With DFT-PBE, we obtain for intermetallic PtPdAu6 in P4/mmm (+2.4% equibiaxial strain in (001)) a strain normal to the (001) plane of -4.149 %.
Calculations on Sr2ZrTiO6 in I4/m (+1.5% biaxial strain in the (001) plane) with DFT-PBE yield a strain normal to the (001) plane of -0.890 %.
With DFT-PBE, we obtain for KLaTi2O6 in P4/mmm (-1.6% biaxial strain in the (001) plane) a strain normal to the (001) plane of 1.264 %.
Calculations on PtNiCu6 in P4/mmm (+3% biaxial strain in the (001) plane) with DFT-PBE yield a strain normal to the (001) plane of -4.808 %.
With DFT-PBE, we obtain for yttrium scandium gallium nitride (YSc2GaN4) in P4/mmm (-0.75% equibiaxial strain in (001)) a strain normal to the (001) plane of 0.531 %.
With DFT-PBEsol, we obtain for lead tin selenide (Pb4SnSe5) in I4/mmm (-3% equibiaxial strain in (001)) a strain normal to the (001) plane of 0.508 %.
Calculations on ordered Sn0.1Si0.4Ge0.5 in I-4m2 (+3% equibiaxial strain in (001)) with DFT-PBE yield a strain normal to the (001) plane of -2.217 %.
Calculations on intermetallic Fe2Co3Ni3 in P-4m2 (-1% equibiaxial strain in (001)) with DFT (LDA) yield a strain normal to the (001) plane of 1.202 %.
Calculations on intermetallic TiNbRu2 in P4/mmm (-1% equibiaxial strain in (001)) with DFT-PBEsol yield a strain normal to the (001) plane of 1.513 %.
With DFT-PBE, we obtain for ordered In0.5Ga0.5Bi in P4/mmm (+3% equibiaxial strain in (001)) a strain normal to the (001) plane of -3.056 %.
With DFT-PBEsol, we obtain for NaLaTi2O6 (sodium lanthanum titanate) in I-42m (+2.4% equibiaxial strain in (001)) a strain normal to the (001) plane of -1.523 %.
With DFT-PBEsol, we obtain for intermetallic IrMn in P4/mmm (+2.4% equibiaxial strain in (001)) a strain normal to the (001) plane of -1.920 %.
Calculations on KGdCr2O6 in P4/mmm (-1.5% biaxial strain in the (001) plane) with DFT-PBE yield a strain normal to the (001) plane of 1.312 %.
With DFT-r2SCAN, we obtain for ordered Ba0.5Ca0.5F2 in P4/mmm (+1% equibiaxial strain in (001)) a strain normal to the (001) plane of -0.706 %.
With DFT-PBE, we obtain for barium lead tin oxide (Ba4PbSn5O15) in P4/mmm (+1% equibiaxial strain in (001)) a strain normal to the (001) plane of -0.602 %.
Calculations on potassium nickel selenide (KNi2Se2) in I4/mmm (-2% equibiaxial strain in (001)) with DFT-PBEsol yield a strain normal to the (001) plane of 2.983 %.
Calculations on rubidium palladium selenide (Rb2Pd3Se4) in Fddd (-0.75% equibiaxial strain in (001)) with DFT-PBEsol yield a strain normal to the (001) plane of 0.694 %.
With DFT-PBEsol, we obtain for delta′-Ti2N in I41/amd (+3% biaxial strain in the (001) plane) a strain normal to the (001) plane of -1.862 %.
Calculations on GeScInSe4 in I-4m2 (+1% equibiaxial strain in (001)) with DFT-PBEsol yield a strain normal to the (001) plane of -0.454 %.
Calculations on CrN (chromium(III) nitride) in I4/mmm (+2.4% equibiaxial strain in (001)) with DFT (LDA) yield a strain normal to the (001) plane of -0.750 %.
Calculations on tetragonal tin(II) oxide (+1% equibiaxial strain in (001)) with PBE+D3(BJ) yield a strain normal to the (001) plane of -0.682 %.
Calculations on intermetallic BaZn2Sn2 in P4/nmm (+2% equibiaxial strain in (001)) with DFT-PBEsol yield a strain normal to the (001) plane of -1.675 %.
Calculations on BaCuRuAs2 in I-4m2 (+0.5% biaxial strain in the (001) plane) with DFT-r2SCAN yield a strain normal to the (001) plane of -0.586 %.
With DFT-PBE, we obtain for SrPbNb2O6 in P4/mmm (+3% biaxial strain in the (001) plane) a strain normal to the (001) plane of -1.788 %.
Calculations on sodium manganese zinc antimonide (Na2MnZnSb2) in P-4m2 (+1% equibiaxial strain in (001)) with DFT-PBE yield a strain normal to the (001) plane of -0.701 %.
With DFT-PBE, we obtain for zirconium chromium boride (Zr2CrB2) in P4/mbm (+2% equibiaxial strain in (001)) (remark: not the ground state) a strain normal to the (001) plane of -1.214 %.
Calculations on Ca3Hf3Cd2C2 in P-4m2 (+3% biaxial strain in the (001) plane) with DFT-r2SCAN yield a strain normal to the (001) plane of -2.173 %.
Calculations on intermetallic W2AuAl5 in P4/mmm (+1.5% equibiaxial strain in (001)) with DFT-PBE yield a strain normal to the (001) plane of -0.884 %.
Calculations on Hf2SnSiO8 in I-4m2 (+2% equibiaxial strain in (001)) with DFT-r2SCAN yield a strain normal to the (001) plane of -1.224 %.
With DFT-PBE, we obtain for sodium tantalum niobium oxide (Na2TaNbO6) in P4/mmm (-3% equibiaxial strain in (001)) a strain normal to the (001) plane of 1.090 %.
Calculations on barium zirconium telluride (Ba2ZrTe4) in I4/mmm (-1.6% equibiaxial strain in (001)) with DFT-PBEsol yield a strain normal to the (001) plane of 1.103 %.
Calculations on defect chalcopyrite ZnGa2Se4 in I-4 (+1% biaxial strain in the (001) plane) with DFT-PBE yield a strain normal to the (001) plane of -0.930 %.